First-principles data

Calculations on hexagonal Ru₃Ta in P6₃/mmc with r2SCAN+SOC (remark: doubtful: it includes the strain energy of another functional's geometry) yield an energy of formation of -0.20 eV per atom.
Calculations on monoclinic AgGaV₂ in P2₁/m with DFT (r2SCAN) yield an energy of formation of -0.01 eV per atom.
Calculations on cubic Ce₃S₈Sn in Pm3̄m with DFT (PBEsol) yield an energy of formation of -1.31 eV per atom.
Calculations on LaLuCu2O5 in Cm with hybrid DFT (HSE06) (remark: doubtful: it includes the strain energy of another functional's geometry) yield an energy of formation of -2.18 eV per atom.